DFT results

Compound  System  Functional  Remark  Result
Ir adatom bearing a cyclic C(CHCH₃)CHCHCHCH ligand on Ir(211)  -  rev-vdW-DF2  -  Bader charge on the adsorbate (net) -0.12 e; adsorption-induced work function change at a coverage of one adsorbate per 1.09 nm² -1.10 eV; highest harmonic wavenumber of the adsorbate 3108 1/cm
Si(OH)(OtBu)3 adsorbed on α-cristobalite SiO2(101) with 4.9 single silanols per nm²  coverage 0.61 per nm², intact  r2SCAN+rVV10  -  Bader charge on the adsorbate (net, positive for electron loss) 0.05 e; shift in the local vacuum level above the surface upon adsorption -0.52 eV
HBr on clean Cu(100)  molecular adsorption, coverage 0.99 nm⁻²  r2SCAN+rVV10  at best metastable, as a reacted form is lower in r2SCAN+rVV10  Bader charge on the adsorbate (net, positive for electron loss) -0.04 e; adsorption-induced work function change -0.47 eV
incoming Si atom adsorbed on Mo(110) with 7.1 SiCl per nm² already on the surface  A = 1.12 nm²  rev-vdW-DF2  -  Bader charge on the adsorbate (net) -0.07 e; work function change upon adsorption, ΔΦ -0.04 eV; highest harmonic wavenumber of the adsorbate 279 1/cm
SiF4 adsorbed on Ru(0001), with a quarter layer of O in hcp hollows (2×2)  coverage 0.99 per nm², intact  r2SCAN+rVV10  -  Bader charge on the adsorbate (net, positive for electron loss) -0.03 e; adsorption-induced work function change -0.23 eV
MoHCp2 adsorbed on Mo/N-terminated β-Mo2N(001)  -  rev-vdW-DF2  -  Bader charge on the adsorbate (net) -0.96 e; adsorption-induced work function change at a coverage of one adsorbate per 1.62 nm² -0.47 eV; highest harmonic wavenumber of the adsorbate 3153 1/cm
benzene adsorbed on bare CoSi2(111), ending in a Si-Co-Si trilayer  molecular adsorption, coverage 0.91 nm⁻²  r2SCAN+rVV10  -  Bader charge on the adsorbate (net, positive for electron loss) -1.96 e; adsorption-induced work function change -1.32 eV
atomic Br adsorbate on dimer-reconstructed Si(100)-(2×1) carrying one Cl per dimer atom  θ = 0.85 nm⁻²  r2SCAN+rVV10  a bond of the surface opens; some Bader basins are ill defined  Bader charge on the adsorbate (net, positive for electron loss) -0.64 e